DFT results

When a defect pair of a P substitutional on N and a P substitutional on N (PN–PN) in alpha-gallium nitride (charge +1, spin 1/2, about Cs symmetry, nucleus: Ga with 4 N at 1.93 to 1.95 Å, 5.04 Å from the atom with the most spin, mean of 2 alike) is calculated with DD-PBE0 on HSE06 geometries (remark: this charge is never the stable one; the isotropic part lacks core polarization), the A_iso(⁶⁹Ga) is 5.19 MHz and the axial hyperfine coupling constant b of ⁶⁹Ga (with A∥ = a + 2b) is 2.88 MHz.